First-principles data

According to DFT (PBEsol), the neutral Ag vacancy (next to 2 Ag, 3 Al and 7 Zn) in Ag3Zn4Al2 (space group C2/m) (36-atom cell) has a density of states within about 0.4 eV of the Fermi level of 0.317 states/eV per atom.
At the MS0 level, Al substituting for Ge in V7Ge (space group Pm-3) (1 in 4) shows a density of states within about 0.4 eV of the Fermi level of 1.064 states/eV per atom.
According to r2SCAN+D3(BJ), a Ge-on-S substitution in 1T-NbS2 (1 in 18) has a density of states within about 0.4 eV of the Fermi level of 0.502 states/eV per atom.
At the HSE06 hybrid DFT level, a Sb-on-Bi substitution in La4Bi2AsN2 (space group C2/m) (1 in 6) shows a density of states within about 0.4 eV of the Fermi level of 0.260 states/eV per atom.
According to r2SCAN meta-GGA, a Ga-on-Au substitution (next to 2 In, 4 Mg and 3 Y) in Mg2Y3Au3In (space group Cm) (1 in 9) has a density of states within about 0.4 eV of the Fermi level of 0.557 states/eV per atom.
According to r2SCAN+SOC, a Cu-on-Au substitution in BaAu2Sn (space group P63/mmc) (25% Cu) has a density of states within about 0.4 eV of the Fermi level of 0.392 states/eV per atom.
At the DFT (PBEsol) level, Re substituting for Co in CsCl-type CoSi (space group Pm-3m) (1 in 16) shows a density of states within about 0.4 eV of the Fermi level of 0.657 states/eV per atom, a spin polarisation near the Fermi level of -26.05 %, a net spin moment of the cell of 5.957 μB and a largest spin moment on one atom of 0.740 μB.
According to DFT (PBEsol), LaCu2Zn10 (space group P-1) has a density of states within about 0.4 eV of the Fermi level of 0.336 states/eV per atom.
At the PBEsol+D3+SOC level, a Cd-on-Cu substitution (site 1 of 2) in famatinite-type Cu3AsSe4 (16.7% Cd) (remark: doubtful: the average over energy may be far from the value at the Fermi level itself, and can even change the other way) shows a density of states within about 0.4 eV of the Fermi level of 0.359 states/eV per atom.
At the r2SCAN+D3(BJ) level, Ga4AlN2As3 (space group R3m) shows a density of states within about 0.4 eV of the Fermi level of 0.061 states/eV per atom.
According to r2SCAN meta-GGA, Pt3Ge (space group C2/m) has a density of states within about 0.4 eV of the Fermi level of 0.327 states/eV per atom.
According to r2SCAN meta-GGA, La2Ir4AsP3 (space group P-4m2) has a density of states within about 0.4 eV of the Fermi level of 0.438 states/eV per atom.
According to mBEEF, Hf2ZrC3 (space group P-3m1) has a density of states within about 0.4 eV of the Fermi level of 0.132 states/eV per atom.
According to TM, a neutral Sr-on-Ga antisite defect in Sr3GaO (space group Pm-3m) (40-atom cell) has a density of states within about 0.4 eV of the Fermi level of 0.620 states/eV per atom.
According to TPSS, a neutral Al-on-Ir antisite defect (11-fold site) in Ir3Al4 (space group R-3m) (28-atom cell) has a density of states within about 0.4 eV of the Fermi level of 0.287 states/eV per atom.
According to BLYP, Ni2Cu4Al9 (space group P-3m1) has a density of states within about 0.4 eV of the Fermi level of 0.226 states/eV per atom.
According to HSE06 hybrid DFT, a S-on-Se substitution (site 1 of 2) in MgScSe2 (space group R3m) (1 in 14) has a density of states within about 0.4 eV of the Fermi level of 0.410 states/eV per atom.
According to HSE06 hybrid DFT, La3IrPt2 (space group C2/m) has a density of states within about 0.4 eV of the Fermi level of 0.482 states/eV per atom.
According to HSEsol, the neutral P vacancy in La2RuIrP2O2 (space group P-4m2) (32-atom cell) has a density of states within about 0.4 eV of the Fermi level of 0.119 states/eV per atom.
According to r2SCAN+rVV10, an Al-on-In substitution (4-fold site) in In3S4 (space group I41/amd) (1 in 12) has a density of states within about 0.4 eV of the Fermi level of 0.225 states/eV per atom.
According to r2SCAN+SOC, Y substituting for La in La2Pt4AlGe3 (space group P-4m2) (1 in 8) has a density of states within about 0.4 eV of the Fermi level of 0.507 states/eV per atom.
According to r2SCAN+rVV10, PbO2 (space group Pnma) has a density of states within about 0.4 eV of the Fermi level of 0.533 states/eV per atom.
According to DFT (PBEsol), a Mg-on-Al substitution in Ta3AlC2 MAX phase (25% Mg) has a density of states within about 0.4 eV of the Fermi level of 0.291 states/eV per atom.
At the r2SCAN+D3(BJ) level, Ti2NbWCu2 (space group P4mm) shows a density of states within about 0.4 eV of the Fermi level of 0.714 states/eV per atom and an energy of mixing from TiWCu and TiNbCu in the P4/nmm structure of 6.194 meV/atom.